DFT results

Crystal; Case; Method; Remark; Result
non-crystalline In-Zn oxide of metal composition In:Zn = 5:1; "In atom (bonded to 5 O; 2.44 Å from the defect) at interstitial H (charge +1; as a hydroxyl; nearest metals In at 2.4 Å, In at 2.5 Å, In at 2.6 Å, In at 2.8 Å and In at 3.3 Å)"; HSE06 on r²SCAN geometries; "such values missed their lab check, which had only other elements; a learned potential made the glass"; quadrupole coupling C_Q of ¹¹⁵In 177 MHz
Si–Br bond cleavage by F⁻ in SiH2(SiH3)–Br (a cluster model of halogen-etched silicon) in aqueous solution; 3 additional explicit H₂O, etchant at 1 mol L⁻¹, associative reaction path; DLPNO-CCSD(T)/CBS//B3LYP-D4 plus ωB97M-V/SMD solvation; "this method missed its lab check; rough, as its top isn't a saddle"; "Gibbs energy barrier at 25 °C (largest rise from the reactants or any minimum reached first) 34.4 kJ/mol; log10 of the Eyring rate per bond in s⁻¹ (25 °C, 1 mol/L of etchant) 6.8"